Computed values

SiGe (space group P63/mmc) / DFT-LDA / volume 17.2 Å3/atom
GdMn2 (space group #216) / DFT (PBEsol) (remark: not the ground state) / average DOS within approximately ±0.2 eV of the Fermi level 1.552 states/eV per atom / spin polarization near the Fermi level 2.21 % / highest spin magnetic moment among all atomic sites 6.874 μB
CoNi2Ru2Si10 (space group #160) / SCAN (remark: doubtful: it includes the strain energy of another functional's geometry) / heat of formation -0.36 eV/atom
NiO (space group #166), +3% isotropic strain within the (0001) plane / AM05+U / net spin moment 0.00 μ_B/atom